Cs₂SiAsP (space group Ima2)
functional: PBE
remark: doubtful: it includes the strain energy of another functional's geometry
energy of mixing from Cs2SiP2 and Cs2SiAs2 in the Ibam structure: 2.629 meV/atom

Cs4Si2AsP3 (space group Cm)
functional: PBE+D3(BJ)
remark: doubtful: it includes the strain energy of another functional's geometry
energy of mixing from Cs2SiP2 and Cs2SiAs2 in the Ibam structure: 1.228 meV/atom